Q: What does r2SCAN+D3(BJ) give for Hf4N4At3Br (space group Fmm2)?
A: The formation energy is -1.75 eV/atom.

Task: estimate the rSCAN result for Ta4Mo5 (space group P-3m1) (remark: doubtful: it includes the strain energy of another functional's geometry).
Answer: formation energy -0.20 eV/atom

Q: What does HSE06 give for Ag2CuIn (space group I4/mmm)?
A: The formation energy is -0.03 eV/atom.

Task: estimate the PBEsol result for Zn2SnSiSb4 (space group I-4).
Answer: formation energy 0.02 eV/atom

Q: What does r2SCAN+SOC give for CsKNaAu3Bi2 (space group R3m)?
A: The formation energy is -0.39 eV/atom.

Task: estimate the LDA result for Hf4PtPd (space group P4/mmm).
Answer: formation energy -0.66 eV/atom

Task: estimate the rVV10 result for Ga3B2As5 (space group Imm2) (remark: doubtful: it includes the strain energy of another functional's geometry).
Answer: formation energy -0.03 eV/atom

Task: estimate the optPBE-vdW result for Sc3Ru2Zn (space group P4/mmm).
Answer: formation energy -0.58 eV/atom

Q: What does HSE06 give for Li3AgTe (space group P63/m)?
A: The formation energy is -0.52 eV/atom.

Task: estimate the PBEsol result for C5Si3 (space group Amm2).
Answer: formation energy 0.75 eV/atom

Q: What does SevenNet-0 (machine-learned potential) give for ordered MnS0.8Se0.2 (space group Cm) (remark: not the ground state)?
A: The formation energy is -0.49 eV/atom.

Q: What does PBEsol+SOC give for LuPd2Si2 (space group I4/mmm) (remark: doubtful: it includes the strain energy of another functional's geometry)?
A: The formation energy is -0.93 eV/atom.

Q: What does GAM give for KAg2PO3S (space group Cm) (remark: doubtful: it includes the strain energy of another functional's geometry)?
A: The formation energy is -1.20 eV/atom.

Task: estimate the HSE06 result for Ba5Sb2OTe (space group P4/mmm).
Answer: formation energy -1.73 eV/atom

Task: estimate the HSE06 result for TaWCr2 (space group Fm-3m) (remark: doubtful: it includes the strain energy of another functional's geometry).
Answer: formation energy 0.45 eV/atom

Task: estimate the r2SCAN result for Ca4NAsTe (space group Cmcm).
Answer: formation energy -1.47 eV/atom

Q: What does PBEsol+SOC give for ordered Mg0.5Zn0.5Te (space group P3m1) (remark: doubtful: it includes the strain energy of another functional's geometry)?
A: The formation energy is -0.57 eV/atom.

Task: estimate the r2SCAN result for VGaFe2 (space group P4/mmm).
Answer: formation energy -0.03 eV/atom

Q: What does BLYP give for LiRhF6 (space group R-3) (remark: doubtful: it includes the strain energy of another functional's geometry)?
A: The formation energy is -1.92 eV/atom.

Q: What does HSE06 give for Hg3Cu (space group I4/mmm)?
A: The formation energy is 0.16 eV/atom.

Q: What does HSE06 give for Nb2Pt (space group I4/mcm)?
A: The formation energy is -0.50 eV/atom.

Task: estimate the RPA@r2SCAN result for TiNb2Mn (space group Immm).
Answer: formation energy -0.06 eV/atom

Task: estimate the r2SCAN+D3(BJ) result for W2ReS5Te (space group Cm).
Answer: formation energy -0.64 eV/atom

Task: estimate the LDA result for KCO3 (space group R-3c).
Answer: formation energy -1.59 eV/atom

Task: estimate the AM05 result for barytocalcite BaCaC2O6 (remark: doubtful: it includes the strain energy of another functional's geometry).
Answer: formation energy -2.30 eV/atom

Task: estimate the PBEsol result for MgZn3STe3 (space group Pmm2).
Answer: formation energy -0.61 eV/atom

Task: estimate the PET-OMAD-S (machine-learned potential) result for TlSe-type In0.5Ga0.5Te.
Answer: formation energy -0.27 eV/atom

Q: What does LDA give for ordered W0.5Mo0.5S2 (space group R3m)?
A: The formation energy is -1.06 eV/atom.

Q: What does PBEsol give for Sr2CuGa (space group R3m)?
A: The formation energy is -0.24 eV/atom.

Q: What does SCAN give for In4LaCd (space group P4/mmm) (remark: doubtful: it includes the strain energy of another functional's geometry)?
A: The formation energy is -0.29 eV/atom.

Task: estimate the r2SCAN result for Hf4Pt4ZnHg3 (space group P-1).
Answer: formation energy -0.73 eV/atom

Q: What does MS-PBEl give for Ba2N2Te (space group C2/m)?
A: The formation energy is -0.96 eV/atom.